Formula & System & Method & Remark & Outward translational energy of desorbed CuCl (estimated, 6.533 eV recoil) [eV] & Outward translational energy of desorbed CuCl (estimated, 6.673 eV recoil) [eV] \\
\hline
initially adsorbate-free Cu(100) slab with Cl added at an areal density of 7.9 nm⁻² & recoil ejection of CuCl from the surface, CuCl kicked as a unit along the outward surface normal, shared ligands included, bound by 8 Cu-Cu, 1 Cu-Cl and 3 Cl-Cu bonds, Cu 1.66 Å below the topmost atom, 1.01 nm² supercell, T = 0 K & r²SCAN molecular dynamics & not checked against measurements & 0.51 & 0.85 \\